Calculated properties

| Formula | System | Method | Remark | Result |
|---|---|---|---|---|
| pristine C54 TiSi₂(001) | C atom (bonded to H, 2 C and Co; one of 5 alike) of intact adsorbed CoCp(CO)2, adsorbed at an areal density of 0.64/nm² | r²SCAN ΔSCF on r²SCAN+rVV10 geometries | not checked against measurements; the thin slab distorts; the surface is metastable, as it has a lower form; at best metastable, as a reacted form is lower; a bond of the surface opens | initial-state part of the C 1s shift (relative to C bonded to H, 2 C and Co in gaseous CoCp(CO)2, after adding the adsorbate-free surface's work function) -0.08 eV |
| pristine Ir(111) | C atom (bonded to 3 H and C; one of 4 alike) of intact adsorbed Hf(NEtMe)4, adsorbed at an areal density of 0.63/nm² | r²SCAN ΔSCF on r²SCAN+rVV10 geometries | not checked against measurements | initial-state part of the C 1s shift (relative to C bonded to 3 H and C in gaseous Hf(NEtMe)4, after adding the adsorbate-free surface's work function) 1.63 eV |